When a surface Hf atom (bonded to 6 O, and to F of the adsorbate; 3.1 Å below the adsorbate-free surface's top heavy atom) beside reacted XeF2 (split into Xe (with no bond to the surface) and 2 × F (on Hf)) on am-HfO2 with a surface OH concentration of 6.7 per nm² (areal coverage of 0.84 per square nanometer) is calculated with r2SCAN ΔSCF on r2SCAN+rVV10 geometries (remark: its lab check passed, but had no case like this; one small patch, and a learned potential made the glass; other products may be lower; less sure for a transition metal in a compound), the EB(Hf 4f7/2) − EB(substrate Hf 4f7/2) is 0.19 eV, the initial-state component of the Hf 4f7/2 binding energy shift with respect to the substrate line is -0.04 eV and the Hf 4f7/2 core-level shift from the substrate line (final-state part only) is 0.23 eV.

When gaseous ZrH3 (name: zirconium trihydride) is calculated with ωB97M-V//ωB97X-D3(BJ) (remark: a ground state's spin is unsure), the Zr 4d character of the added electron's orbital in the geometry-optimised anion is 98 % and the RMS radius of the excess-electron orbital in the relaxed anion is 1.5 Å.

When an O atom (bonded to 3 Ga; 3.87 Å from the defect) at an O vacancy holding one H (charge -1; as H on metal; the missing O was bonded to 3 Ga; nearest metals In at 1.6 Å, Zn at 1.7 Å, In at 2.6 Å, Ga at 2.7 Å and Zn at 3.9 Å) in amorphous In-Ga-Zn oxide (In:Ga:Zn = 1:2:1) is calculated with LAK on r2SCAN geometries (remark: such values missed their lab check; a learned potential made the glass; metals trap two of the electrons, and in HSE06 such forms are almost never as stable as charge +1), the C_Q (e²qQ/h) of ¹⁷O is 5.76 MHz.

When gaseous HfBr2⁻ (doublet, anion of: hafnium dibromide) is calculated with ωB97X-D3(BJ), the ZPE is 0.031 eV.

When a Zn atom (bonded to 4 O; 2.46 Å from the defect) at interstitial H (charge +1; as a hydroxyl; nearest metals Zn at 2.5 Å, In at 2.6 Å, In at 2.6 Å, Zn at 2.6 Å and Zn at 2.9 Å) in amorphous InZnO_x (In/Zn = 1/1) is calculated with HSE06 on r2SCAN geometries (remark: such values missed their lab check; a learned potential made the glass; includes a lasting rearrangement of the glass), the ⁶⁷Zn quadrupolar coupling constant C_Q is -22.6 MHz.

We ran ωB97M-V//ωB97X-D3(BJ) on the gas-phase dissociative ionization e⁻ + MgMeCl → MgCl⁺ + CH3 + 2 e⁻ (remark: not checked against measurements) and found that its thermochemical threshold at 0 K is 10.45 eV.

We ran rev-vdW-DF2 on W(110) slab with a (CH3)3CN adsorbate layer (in-plane cell area 1.78 nm²) (remark: the surface itself rearranges; a forced packing, past saturation) and found that its electron work function at a surface coverage of 4.5 nm⁻² is 3.18 eV, its average Bader charge per adsorbate at a coverage of 4.5 nm⁻² is -0.94 e, its electron work function at a surface coverage of 5.1 nm⁻² is 3.10 eV and its average Bader charge per adsorbate at a coverage of 5.1 nm⁻² is -0.92 e.

When interstitial O in amorphous Ga-Zn oxide (Ga:Zn = 5:1) (at a site where it rests at charge 0 as a peroxide ion, with O bonded to Ga at 1.88 Å, Zn at 2.33 Å, and O bonded to Ga at 1.96 Å, Zn at 2.05 Å) is calculated with HSE06 (relaxed in HSE06) (remark: a learned potential made the glass; not checked against measurements, and a related check on crystals missed; the RPA puts such levels lower in energy; one site in one model), the (0/-2) defect level below the bottom of the conduction band is 1.33 eV.

We ran r2SCAN+rVV10 on the reaction C4H10N* + H2O → BuNH2 + OH* at a full inhibitor layer of butylamine (bound by BuNH2 → C4H10N* + ½ H2; 2.5 per nm²) on clean ruthenium (0001) surface (A = 1.57 nm² per cell) and found that its Bader partial charge on the reacting C atom in the transition-state structure is -0.32 e, its Bader partial charge on the reacting N atom in the transition-state structure is -1.04 e, its Bader partial charge on the reacting O atom in the transition-state structure is -1.17 e and its Bader partial charge on the reacting H atom in the transition-state structure is 0.51 e.

When tetragonal P42/nmc Hf0.5Zr0.5O2 with Nb substituting 12.5% of the cation sites and N substituting 6.25% of the anion sites (0 GPa, Hf14Zr14Nb4O60N4 quasirandom supercell, single configuration) is calculated with GGA-PBEsol (remark: not checked against measurements; the tetragonal cell is distorted, and is tetragonal only on average), the average high-frequency dielectric constant ε∞ is 5.75.

When a surface O atom (bonded to Si, and to Si of the adsorbate; level with the adsorbate-free surface's top heavy atom) beside the adsorbed product of the step O-H* + SiH(NMe2)3 → O-Si(NMe2)3* + H2 on α-cristobalite SiO2(101) slab with single (Q3) silanols at a coverage of 4.9 nm⁻² (areal coverage of 0.61 per square nanometer) is calculated with PBEsol ΔSCF on r2SCAN+rVV10 geometries (remark: its lab check passed, but had no case like this; the product may have lower forms), the O 1s BE (vs. E_vac of the adsorbate-free surface, one-point calibration to experiment) is 537.51 eV and the EB(O 1s) − EB(substrate O 1s) is -0.43 eV.

When H-H bond scission in adsorbed H2 to give 2 H* on Rh(211) is calculated with harmonic transition-state theory on RPBE//rev-vdW-DF2 (remark: it probably has a faster way to split), the decadic logarithm of the forward rate coefficient in s⁻¹ at 200 °C is 13.0, the decadic logarithm of the forward rate coefficient in s⁻¹ at 300 °C is 13.1, the decadic logarithm of the forward rate coefficient in s⁻¹ at 400 °C is 13.1, the log10 of the reverse reaction rate per site in s⁻¹ at unit coverages and 300 °C is 9.3 and the log10 of the reaction probability per incident gas molecule at 300 °C is 0.0.

We ran LAK on r2SCAN geometries on an O atom (bonded to 3 In and 1 Ga at 2.05 to 2.45 Å) in amorphous InGaZnO4 (cooled at 3 K/ps) (defect-free, quenched sample 8) (remark: such values missed their lab check; a learned potential made the glass) and found that its C_Q (e²qQ/h) of ¹⁷O is 1.70 MHz.

We ran r2SCAN+rVV10 on the short-circuited Pt/BaTiO3/Pt heterostructure (tetragonal P4mm film, all layers (001)-oriented) (17 cation planes thick, ending in BaO, at -1% biaxial strain, fcc Pt strained to fit the film, abrupt single-domain model, planes counted from the interface that the polarization points away from) (remark: not checked against measurements) and found that its layer-projected DOS at the Fermi energy, cation layer 7 is 6.9e-07 per eV per cation, its layer-projected DOS at the Fermi energy, cation layer 8 is 6.5e-06 per eV per cation, its layer-projected DOS at the Fermi energy, cation layer 9 is 4.9e-08 per eV per cation, its layer-projected DOS at the Fermi energy, cation layer 10 is 2.1e-06 per eV per cation, its layer-projected DOS at the Fermi energy, cation layer 11 is 3.7e-08 per eV per cation and its layer-projected DOS at the Fermi energy, cation layer 12 is 2.1e-05 per eV per cation.

We ran r²SCAN on Ge on Zr's site next to interstitial F in monoclinic ZrO2 [P21/c] (charge -3) and found that its Bader charge of one O atom 1.7 Å from the defect center is -1.30 e, its Bader charge of one O atom 2.2 Å from the defect center is -1.28 e, its Bader charge of one O atom 2.4 Å from the defect center is -1.31 e, its Bader charge of one O atom 2.6 Å from the defect center is -1.31 e, its Bader charge of one Zr atom 2.7 Å from the defect center is 2.67 e and its Bader charge of one O atom 2.8 Å from the defect center is -1.31 e.

When the aqueous cleavage of the Si-O bond of SiF3-OSiH3 (a cluster model of SiO2) by HF with acetic acid (3 further explicit waters, etchant at 1 mol/L, its parts already together, associative path) is calculated with ωB97M-V/SMD//B3LYP-D4 (remark: this method missed its lab check; the change with temperature is unreliable), the Gibbs free energy barrier at 80 °C (largest rise from the reactants or any preceding minimum) is 35.5 kJ mol⁻¹ and the decadic logarithm of the Eyring–Polanyi rate per bond in s⁻¹ at 80 °C with the pre-formed etchant complex at 1 mol dm⁻³ is 7.6.